First-principles data

- monoclinic hafnium oxide [P2₁/c], nitrogen–indium complex (NO–InHf), charge +3, spin 1/2, on the O site with 3 Hf at a mean 2.08 Å, about C1 symmetry, nucleus: Hf with 7 O at 2.02 to 2.24 Å and 1 N at 2.58 Å, 2.58 Å from the atom with the most spin: DD-PBE0 on HSE06 geometries spin density integrated over the atom's Voronoi cell 0.001 electrons